Simulation summary

## hexagonal Ca5(PO4)3 (space group P6_3/m)
r²SCAN results
volume: 13.3 Å³/atom

## orthorhombic YPdZn2 (space group Cmcm)
r²SCAN results
volume: 18.1 Å³/atom

## La2Cu4InSn3 (space group P-4m2)
r²SCAN results
plasma frequency: 4.48 eV
rms Fermi velocity: 6.73 ×10⁵ m/s
resistivity times mean free path: 17.2 ×10⁻¹⁶ Ω m²
lowest plasma frequency: 3.31 eV
highest plasma frequency: 4.96 eV
resistivity times mean free path along best axis: 14.4 ×10⁻¹⁶ Ω m²

## Y2Cu15Al2 (space group R-3m)
r²SCAN results
interband ε2 (3 eV): 7.6
interband ε2 (5 eV): 6.1